Computed values

| Compound | Space group | Case | Functional | Remark | Result |
|---|---|---|---|---|---|
| TaMn2S6 | C2/m | sheet, 1 layer | r²SCAN | - | density of states N(E) averaged over approximately EF ± 0.2 eV 0.357 states/eV per atom; spin polarisation of the electronic states near the Fermi level -58.91 %; maximum atom-resolved spin moment 2.822 μ_B |
| AuIn2Sn2Sb | R-3m | - | HSE | - | density of states N(E) averaged over approximately EF ± 0.2 eV 0.356 states/eV per atom |
| V5Cr4Ni | P4/mmm | (110) surface, slab thickness = 4.1 Å | HSE | - | density of states N(E) averaged over approximately EF ± 0.2 eV 0.797 states/eV per atom |
| Mn5Si | P-62m | (10-10) surface, 3.7 Å film | GGA-PBEsol | doubtful | density of states N(E) averaged over approximately EF ± 0.2 eV 1.080 states/eV per atom; spin polarisation of the electronic states near the Fermi level -14.91 %; maximum atom-resolved spin moment 3.063 μ_B |
| La2RuPd | Fm-3m | (110) surface, slab thickness = 5.0 Å | mBEEF | - | density of states N(E) averaged over approximately EF ± 0.2 eV 0.626 states/eV per atom |
| Pd3AuSn | C2/c | (001) surface, 9.2 Å film | vdW-DF-cx | - | density of states N(E) averaged over approximately EF ± 0.2 eV 0.476 states/eV per atom |
| YSc2N | R-3m | - | r²SCAN | - | density of states N(E) averaged over approximately EF ± 0.2 eV 1.151 states/eV per atom; mean Fermi velocity ⟨vF⟩ 1.929 10⁵ m/s |
| TiWCu | - | thin (100)-oriented layer, slab thickness of about 8 Å, indexed in the ordered cell, Cu atoms nearest the surface replaced with Pt | HSE | - | density of states N(E) averaged over approximately EF ± 0.2 eV 0.459 states/eV per atom |